Calculated properties

Ba4IrO10Ti2 (Cmce, #64) was studied in r2SCAN, where its formation energy equals -2.9 eV/atom.
Ir2CuSn4 (R-3m) was studied in r2SCAN, where its formation energy equals -0.2 eV/atom.
Within r2SCAN, H6IrNa3 (Pnma, #62) is found to have a formation energy of -0.5 eV/atom.
AlGa4Mg5 (P4/mmm, #123) was studied in r2SCAN, where its formation energy equals -0.1 eV/atom.
Within r²SCAN+U, CaCr2O4 (Cmcm) is found to have a formation energy of -2.7 eV/atom. Measurements on CaCr2O4 (phase not stated) find a formation enthalpy of -1830 kJ/mol (298 K).
Br6HgK4 (P4/mnc, #128) was studied in r²SCAN+rVV10, where its formation energy equals -1.6 eV/atom.
Cs2N2O5 (Ima2, #46) was studied in r2SCAN, where its formation energy equals -1.0 eV/atom.
InN2SZr4 (P-6m2, #187) was studied in r2SCAN, where its formation energy equals -1.5 eV/atom.
Ag3HfSc3Te8 (R-3m, #166) was studied in r²SCAN+rVV10, where its formation energy equals -0.9 eV/atom.
Within r2SCAN, Ca13Mg2 (P-1, #2) is found to have a formation energy of 0.0 eV/atom.
Cu2C5NH4SBr (Pc, #7) was studied in r2SCAN, where its formation energy equals -0.1 eV/atom.
Within r2SCAN, CrGaMn2N (P4/mmm, #123) is found to have a formation energy of -0.4 eV/atom.
CaLa4Y4 (P-1, #2) was studied in r2SCAN, where its formation energy equals 0.1 eV/atom.
L12 Ni3Sn was studied in r2SCAN, where its formation energy equals -0.1 eV/atom. When Ni3Sn (P63/mmc) is measured, the formation enthalpy is -97.3 kJ/mol (298 K).
Pr2Ta3O8Se2 (Pnnm) was studied in r2SCAN, where its formation energy equals -3.0 eV/atom.
Ag2Br2ClCs (Cmcm, #63) was studied in r²SCAN+rVV10, where its formation energy equals -1.0 eV/atom.